According to rev-vdW-DF2, a neutral missing S atom (V(S)) (site 1 of 3) in Mo2W2S3Se5 (Pm) (24-atom host supercell, chemical potentials taken from the elemental phases) (remark: doubtful: it includes the strain energy of another functional's geometry) has a formation energy E_f of 3.50 eV. According to GGA-PBE, Zr replacing Sc (Zr(Sc)) (site 2 of 2) in yttrium scandium indium nitride (Y3Sc2In3N8) (Pm) (substituted fraction x = 1/4) (remark: doubtful) has a net spin magnetic moment per cell of 0.105 μ_B and a maximum site-projected spin moment of 0.006 μ_B.